Crystal; Case; Functional; Remark; Harmonic O–H stretch wavenumber [cm^-1]; O–H distance [Å]; Q_B(H) [e]
amorphous InGaZnO4 containing an H_i defect; charge -1, as a hydroxyl whose O is bonded to Zn at 2.00 Å, In at 2.14 Å, In at 2.32 Å, with the next O 1.67 Å from H; DFT (r2SCAN); "a learned potential made the glass; this method's wavenumbers just missed their lab check"; 3056; 0.997; 0.63
interstitial H in amorphous In-Zn oxide (In:Zn = 1:3); charge +1, as a hydroxyl whose O is bonded to Zn at 2.01 Å, Zn at 2.01 Å, Zn at 2.04 Å, with the next O 2.02 Å from H; DFT (r2SCAN); "a learned potential made the glass; this method's wavenumbers just missed their lab check"; 3591; 0.971; 0.57
interstitial H in amorphous In-Ga-Zn oxide (In:Ga:Zn = 4:2:3); charge -1, as a hydroxyl whose O is bonded to In at 2.20 Å, In at 2.23 Å, Zn at 2.31 Å, with the next O 2.03 Å from H; DFT (r2SCAN); "a learned potential made the glass; this method's wavenumbers just missed their lab check"; 3463; 0.981; 0.60
interstitial H in amorphous In-Zn oxide (In:Zn = 5:1); charge -1, as a hydroxyl whose O is bonded to In at 2.19 Å, In at 2.24 Å, In at 2.32 Å, with the next O 1.67 Å from H; DFT (r2SCAN); "a learned potential made the glass; this method's wavenumbers just missed their lab check"; 2888; 1.008; 0.60
amorphous indium zinc oxide (In:Zn = 1:1 in atomic ratio) with interstitial hydrogen; charge +1, as a hydroxyl whose O is bonded to Zn at 1.96 Å, Zn at 2.03 Å, Zn at 2.07 Å, with the next O 1.5 Å from H; DFT (r2SCAN); "a learned potential made the glass; this method's wavenumbers just missed their lab check"; 2665; 1.017; 0.62
interstitial H in amorphous Ga-Zn oxide (Ga:Zn = 5:1); charge -1, as a hydroxyl whose O is bonded to Ga at 1.96 Å, Ga at 2.04 Å, with the next O 1.94 Å from H; DFT (r2SCAN); "a learned potential made the glass; this method's wavenumbers just missed their lab check"; 3676; 0.966; 0.58
interstitial hydrogen in amorphous indium gallium zinc oxide (In:Ga:Zn = 1:1:2); charge +1, as a hydroxyl whose O is bonded to Ga at 1.85 Å, Zn at 2.20 Å, In at 2.22 Å, with the next O 1.6 Å from H; DFT (r2SCAN); "a learned potential made the glass; this method's wavenumbers just missed their lab check"; 2752; 1.015; 0.65
interstitial hydrogen in amorphous indium gallium zinc oxide (In:Ga:Zn = 2:2:1); charge +1, as a hydroxyl whose O is bonded to Zn at 2.02 Å, In at 2.12 Å, with the next O 1.95 Å from H; DFT (r2SCAN); "a learned potential made the glass; this method's wavenumbers just missed their lab check"; 3490; 0.978; 0.59